delta-FeAl<sub>3</sub>Si<sub>2</sub> in Pbcn; DFT-r2SCAN; formation energy: -0.15 eV atom⁻¹
CsHg<sub>2</sub>I<sub>5</sub> in P2<sub>1</sub>/m; r2SCAN+rVV10; formation energy: -0.71 eV atom⁻¹
Cu2GeTe3 in Imm2; DFT-r2SCAN; formation energy: -0.12 eV atom⁻¹ [experimental value: Cu2GeTe3 (phase not stated): formation enthalpy = -92 kJ/mol (298 K, EMF)]
PdAs2O6 in P-31m; DFT-r2SCAN; formation energy: -1.09 eV atom⁻¹
half-Heusler HoPtSb; r2SCAN+rVV10; formation energy: -1.37 eV atom⁻¹
Ag2HgGeSe2S2 in C2; DFT-r2SCAN; formation energy: -0.27 eV atom⁻¹
In<sub>2</sub>Nb<sub>3</sub>Se<sub>4</sub>S<sub>2</sub> in P-6m2; r2SCAN+rVV10; formation energy: -0.94 eV atom⁻¹
ternary skutterudite Rh2Ge3Se3 in R-3; DFT-r2SCAN; formation energy: -0.55 eV atom⁻¹
Y<sub>2</sub>ZnS in Cmcm; DFT-r2SCAN; formation energy: -1.34 eV atom⁻¹
Mn<sub>3</sub>FeS<sub>6</sub> in R-3; DFT-r2SCAN; formation energy: -0.80 eV atom⁻¹
ScIn<sub>2</sub>Se<sub>2</sub>S<sub>2</sub> in C2/m, spin-restricted; r2SCAN+rVV10; formation energy: -1.13 eV atom⁻¹
AuInAl in F-43m; DFT-r2SCAN; formation energy: -0.31 eV atom⁻¹
Mo<sub>3</sub>Mn<sub>3</sub>B<sub>8</sub> in Pmm2; DFT-r2SCAN; formation energy: -0.44 eV atom⁻¹
Ag<sub>2</sub>ZnBr<sub>2</sub>Cl<sub>2</sub> in Pmn2<sub>1</sub>; r2SCAN+rVV10; formation energy: -0.81 eV atom⁻¹
Ge4Se3S in Pmn21; DFT-HSE06; formation energy: -0.16 eV atom⁻¹
Si<sub>2</sub>BP in P222<sub>1</sub>; DFT-r2SCAN; formation energy: -0.06 eV atom⁻¹
Cs<sub>2</sub>Zr(BO<sub>3</sub>)<sub>2</sub> in R-3m; DFT-r2SCAN; formation energy: -2.79 eV atom⁻¹
HfTa<sub>4</sub>B<sub>6</sub> in Cmmm; DFT-r2SCAN; formation energy: -0.92 eV atom⁻¹
In<sub>7</sub>AlP<sub>8</sub> in F-43m; DFT-r2SCAN; formation energy: -0.41 eV atom⁻¹
Ca<sub>2</sub>AlCrO<sub>5</sub> in Ima2; r2SCAN+U; formation energy: -3.11 eV atom⁻¹
TaNb3Te8 in P-6m2; vdW-DF3-opt2; formation energy: -0.41 eV atom⁻¹
K<sub>2</sub>ZnSnTe<sub>4</sub> in I-42m; r2SCAN+rVV10; formation energy: -0.77 eV atom⁻¹
TiMoN<sub>2</sub> in P6<sub>3</sub>/mmc; DFT-r2SCAN; formation energy: -1.04 eV atom⁻¹
PrHoTe<sub>2</sub> in R3m; r2SCAN+rVV10; formation energy: -1.62 eV atom⁻¹
LiCaAl<sub>3</sub>N<sub>4</sub> in I4<sub>1</sub>/a; DFT-r2SCAN; formation energy: -1.39 eV atom⁻¹
Y<sub>9</sub>Ga<sub>5</sub>S<sub>21</sub> in R3; DFT-HSE06; formation energy: -1.76 eV atom⁻¹
DySiO in R-3m; r2SCAN+rVV10; formation energy: -2.44 eV atom⁻¹
anorthite (CaAl<sub>2</sub>Si<sub>2</sub>O<sub>8</sub>) in P-1; r2SCAN+rVV10; formation energy: -3.27 eV atom⁻¹ [experimental value: formation enthalpy = -4228.7 kJ/mol, or -3.3713 eV/atom (anorthite, 298 K, from the elements, adjusted for consistency with phase equilibria)]
TmCuIn2 in I4/mmm; DFT-r2SCAN; formation energy: -0.43 eV atom⁻¹
Cd<sub>2</sub>Zn<sub>2</sub>TeSe<sub>3</sub> in C2; HSEsol; formation energy: -0.72 eV atom⁻¹
Li<sub>2</sub>Mg<sub>3</sub>Si<sub>2</sub> in P4<sub>2</sub>mc; r2SCANh; formation energy: -0.23 eV atom⁻¹
Mn2GaGe in P21; DFT-r2SCAN; formation energy: -0.12 eV atom⁻¹